HfS2 (P-3m1) with 11.1% of the Hf sites occupied by Nb (1.7×10²¹ cm⁻³), bulk layered crystal, periodic array of neutral dopants, at the undoped r2SCAN+rVV10 lattice, no spin-orbit coupling
functional: TASK on r²SCAN+rVV10 geometries
remark: not checked against measurements; its carriers are neither clearly free nor bound
calculated mean energy of the second-lowest majority-spin impurity band in the gap (above the valence band edge): 1.60 eV
calculated bottom of the second-lowest majority-spin impurity band in the gap (above the valence band edge): 1.39 eV
calculated top of the second-lowest majority-spin impurity band in the gap (above the valence band edge): 1.67 eV
filling of the second-lowest majority-spin impurity band in the gap: 0.0 %
share on Nb of the second-lowest majority-spin impurity band in the gap: 63 %
share on Nb's neighbors of the second-lowest majority-spin impurity band in the gap: 14 %